Computed values

## amorphous SiO2 surface with an OH density of 4.1 nm⁻², reaction [C2H3O2]* + HfCp2Me2 → Me* + [C2H3O2]Hf(C5H5)2Me (HfCp2Me2 = bis(cyclopentadienyl)dimethylhafnium) at a full inhibitor layer of acetic acid (bound by AcOH + OH* → C2H3O2* + H2O; 3.4 per nm²), less one molecule per cell,, 1.45 nm² surface unit cell
rev-vdW-DF2//r²SCAN+rVV10 results
remark: not checked against measurements; from a constrained structure, not a true saddle; one patch of a glass that a learned potential made; the slab has a lower form; the true top may be higher
TS energy relative to separated reactants: 1.07 eV
reaction barrier from the adsorbed state: 1.77 eV